{"compound": "LaFeIrSn2", "space_group": "#119", "method": "vdW-DF-cx", "remark": "not the ground state", "DOS within ~0.2 eV of EF [states/eV per atom]": 1.272, "spin polarization ratio near the Fermi energy [%]": -37.06, "largest single-site spin moment (m_max) [μ_B]": 2.338}
{"compound": "Sr2Pt6Sn", "space_group": "#12", "method": "HSE06 hybrid DFT", "DOS within ~0.2 eV of EF [states/eV per atom]": 0.283}